Simulation summary

one Mo atom on free-standing pristine monolayer MoS2 in the 1H phase, under 2% biaxial tension, at the transition state for passing through
functional: r2SCAN+rVV10
distortion energy of the sheet: 6.73 eV

one Pt atom on a perfect, vacancy-free 1T-PtS2 ML sheet (freestanding), at the transition state for passing through
functional: r2SCAN+rVV10
distortion energy of the sheet: 5.51 eV

one molybdenum atom on an unsupported, defect-free monolayer of 1H-WS2, at the transition state for passing through
functional: r2SCAN+rVV10
distortion energy of the sheet: 8.72 eV

one Ti atom on free-standing pristine monolayer 1H-MoS2, at 4% biaxial tension, at the transition state for passing through
functional: r2SCAN+rVV10
distortion energy of the sheet: 5.18 eV